{"compound": "Hf3Ge2", "space_group": "P4/mbm", "system": "+2.25% shear strain between [001] and [110]", "method": "DFT-r2SCAN", "density of states within about 0.2 eV of the Fermi level [states/eV per atom]": 0.611, "energy relative to the unstrained cell [meV/atom]": 3.233, "shear stress [GPa]": 2.455}
{"compound": "FeCo2Pt4Ni", "space_group": "P2/m", "system": "-0.5% biaxial strain in the (100) plane", "method": "N12", "density of states within about 0.2 eV of the Fermi level [states/eV per atom]": 1.165, "spin polarisation near the Fermi level [%]": -58.79, "largest spin moment on one atom [μB]": 2.757}
{"compound": "B2 TiPd", "space_group": "Pm-3m", "system": "at 5 GPa", "method": "r2SCAN-L", "density of states within about 0.2 eV of the Fermi level [states/eV per atom]": 1.571, "mean Fermi velocity [10⁵ m/s]": 3.499}
{"compound": "TaSi3C4", "space_group": "Amm2", "method": "TM", "density of states within about 0.2 eV of the Fermi level [states/eV per atom]": 0.261}
{"compound": "Y3Au2Cd3", "space_group": "P-62m", "method": "SCAN", "remark": "doubtful", "density of states within about 0.2 eV of the Fermi level [states/eV per atom]": 0.793}
{"compound": "FeAg3", "space_group": "Pm-3m", "method": "TM", "remark": "not the ground state", "density of states within about 0.2 eV of the Fermi level [states/eV per atom]": 1.675, "mean Fermi velocity [10⁵ m/s]": 1.956, "spin polarisation near the Fermi level [%]": -80.31, "largest spin moment on one atom [μB]": 3.099}
{"compound": "LuAgPb", "space_group": "P63mc", "method": "DFT-PBEsol", "density of states within about 0.2 eV of the Fermi level [states/eV per atom]": 0.170}
{"compound": "Mo3Co4Sn2", "space_group": "P-3m1", "system": "+2.25% shear strain between [1-100] and [0001]", "method": "DFT-r2SCAN", "density of states within about 0.2 eV of the Fermi level [states/eV per atom]": 0.569, "spin polarisation near the Fermi level [%]": 26.62, "largest spin moment on one atom [μB]": 1.672, "energy relative to the unstrained cell [meV/atom]": 1.617, "shear stress [GPa]": 1.609}
{"compound": "Hf5Mo4", "space_group": "P-3m1", "method": "DFT-HSE06", "density of states within about 0.2 eV of the Fermi level [states/eV per atom]": 0.756}
{"compound": "RhNiZnGa", "space_group": "F-43m", "system": "+3.6% biaxial strain in the (110) plane", "method": "DFT-r2SCAN", "density of states within about 0.2 eV of the Fermi level [states/eV per atom]": 0.420, "mean Fermi velocity [10⁵ m/s]": 5.206, "energy relative to the unstrained cell [meV/atom]": 23.62, "mean in-plane stress, positive in tension [GPa]": 7.825}
{"compound": "YGe2", "space_group": "C2/m", "method": "optPBE-vdW", "density of states within about 0.2 eV of the Fermi level [states/eV per atom]": 0.459, "energy relative to the AlB2 type structure [meV/atom]": -39.01}
{"compound": "WMoP2Sb2", "space_group": "Cm", "method": "SCAN", "density of states within about 0.2 eV of the Fermi level [states/eV per atom]": 0.186}
{"compound": "LaZnSi", "space_group": "P-6m2", "method": "SCAN+rVV10", "density of states within about 0.2 eV of the Fermi level [states/eV per atom]": 0.645, "mean Fermi velocity [10⁵ m/s]": 3.605}
{"compound": "ordered Zr0.5Ti0.5Ir3", "space_group": "Fm-3m", "system": "-1.6% uniaxial strain along [001]", "method": "revTPSS", "density of states within about 0.2 eV of the Fermi level [states/eV per atom]": 0.717}
{"compound": "AuSe", "space_group": "I4/m", "method": "HSE12s", "density of states within about 0.2 eV of the Fermi level [states/eV per atom]": 0.232}
{"compound": "Sr4AgCu3", "space_group": "Pmm2", "method": "BEEF-vdW", "density of states within about 0.2 eV of the Fermi level [states/eV per atom]": 0.573}
{"compound": "LuGa2Al2", "space_group": "I4/mmm", "system": "-1% biaxial strain in the (001) plane", "method": "r2SCAN-L", "remark": "doubtful", "density of states within about 0.2 eV of the Fermi level [states/eV per atom]": 0.359}
{"compound": "YRu2Zn3", "space_group": "P6/mmm", "method": "DFT-HSE06", "density of states within about 0.2 eV of the Fermi level [states/eV per atom]": 0.611}
{"compound": "InAlTeO2", "space_group": "Cm", "method": "HSE06+D3(BJ)", "density of states within about 0.2 eV of the Fermi level [states/eV per atom]": 0.091}
{"compound": "Hf2Mn2N", "space_group": "Cmmm", "method": "DFT-r2SCAN", "density of states within about 0.2 eV of the Fermi level [states/eV per atom]": 0.615, "spin polarisation near the Fermi level [%]": -17.76, "shear modulus (Hill average) [GPa]": 93.68, "Young's modulus (Hill average) [GPa]": 223.5, "largest spin moment on one atom [μB]": 2.995, "Poisson's ratio (Hill average)": 0.193}
{"compound": "Sr4AuAg3", "space_group": "Pmm2", "method": "vdW-DF2", "density of states within about 0.2 eV of the Fermi level [states/eV per atom]": 0.625}
{"compound": "Ru7Ir", "space_group": "P4/mmm", "method": "DFT-r2SCAN", "density of states within about 0.2 eV of the Fermi level [states/eV per atom]": 0.988, "spin polarisation near the Fermi level [%]": -11.45, "largest spin moment on one atom [μB]": 0.992}
{"compound": "TiFePtNi", "space_group": "P4mm", "method": "DFT-PBEsol", "density of states within about 0.2 eV of the Fermi level [states/eV per atom]": 0.812, "mean Fermi velocity [10⁵ m/s]": 2.893, "spin polarisation near the Fermi level [%]": -63.07, "largest spin moment on one atom [μB]": 2.515}
{"compound": "Ir2Pt", "space_group": "P-3m1", "method": "r2SCAN+SOC", "density of states within about 0.2 eV of the Fermi level [states/eV per atom]": 1.069}
{"compound": "Ir6Pt", "space_group": "C2/m", "method": "DFT-r2SCAN", "density of states within about 0.2 eV of the Fermi level [states/eV per atom]": 0.915, "shear modulus (Hill average) [GPa]": 211.7, "Young's modulus (Hill average) [GPa]": 531.2, "Poisson's ratio (Hill average)": 0.255, "longitudinal speed of sound in a polycrystal [km/s]": 5.372, "transverse speed of sound in a polycrystal [km/s]": 3.082}
{"compound": "TaNbFe", "space_group": "Fmmm", "method": "HSEsol", "density of states within about 0.2 eV of the Fermi level [states/eV per atom]": 0.557}
{"compound": "ordered Ti3In0.5Ga0.5N", "space_group": "P4/mmm", "method": "TPSS", "remark": "doubtful: the average over energy may be far from the value at the Fermi level itself, and can even change the other way", "density of states within about 0.2 eV of the Fermi level [states/eV per atom]": 0.948}
{"compound": "Mn4GaSn", "space_group": "Cmmm", "method": "DFT-PBEsol", "density of states within about 0.2 eV of the Fermi level [states/eV per atom]": 0.992}
{"compound": "CaPtN", "space_group": "P42/mmc", "method": "DFT-PBEsol", "density of states within about 0.2 eV of the Fermi level [states/eV per atom]": 0.289, "shear modulus (Hill average) [GPa]": 52.03, "Young's modulus (Hill average) [GPa]": 136.1, "elastic constant C11 [GPa]": 359.4, "elastic constant C12 [GPa]": 97.87, "elastic constant C13 [GPa]": 49.92}
{"compound": "CaCoRuGe2", "space_group": "I-4m2", "system": "+2.4% uniaxial strain along [001]", "method": "DFT-r2SCAN", "density of states within about 0.2 eV of the Fermi level [states/eV per atom]": 0.569, "energy relative to the unstrained cell [meV/atom]": 3.208, "uniaxial stress, positive in tension [GPa]": 2.510}
{"compound": "Fe3Co2Ni", "space_group": "C2/m", "system": "at 9 GPa", "method": "r2SCAN-L", "density of states within about 0.2 eV of the Fermi level [states/eV per atom]": 0.820, "spin polarisation near the Fermi level [%]": -48.33, "largest spin moment on one atom [μB]": 2.522}
{"compound": "Y3Ga2PbGe", "space_group": "Cm", "method": "r2SCAN+SOC", "density of states within about 0.2 eV of the Fermi level [states/eV per atom]": 0.537}